DFT results

| crystal | space group | case | method | remark | result |
|---|---|---|---|---|---|
| hexagonal TaMo3C2N2 | P-6m2 | B at the C position (BC), on 1 of 8 sublattice sites | r2SCAN | - | substitution energy 0.35 eV |
| Fe2Zr3Si4 | - | (010) film, thickness: approx. 8 Å, indexing: ordered cell, substitution: Co for outermost Fe | HISS | - | calculated E_gap 0.00 eV |
| monoclinic GaAl4P4As | Cm | neutral Al antisite on the P site (AlP) (site 2 of 4), relative to the pure elements, supercell of 30 atoms | LDA | doubtful | formation energy 4.41 eV |
| tetragonal In4Sn5 | I4/mmm | - | optB88-vdW | doubtful | DOS near EF (about ±0.4 eV) 0.466 states/eV per atom |
| Sb2Se2Te | R3m | Be substituting for Sb (next to 3 Se and 3 Te), 12.5% Be | r2SCAN+rVV10 | - | cell length a 4.061 Å; unit-cell edge length c 29.61 Å; average nearest-neighbor distance at the 6-coordinate dopant site 3.112 Å; change in average atomic volume -2.740 % |
| tetragonal Ca4Au6In2Al7Ga | I-42m | - | r2SCAN | - | atomic volume 20.8 Å3/atom |
| tetragonal Li2CuAsS4 | I-42m | O at the S position (OS), on 1 of 20 sublattice sites | r2SCAN | - | substitution energy -1.71 eV |
| hexagonal Ba2Mg6Ge3 | P-62m | - | SCAN+rVV10 | doubtful: it includes the strain energy of another functional's geometry | ΔHf -0.38 eV/atom |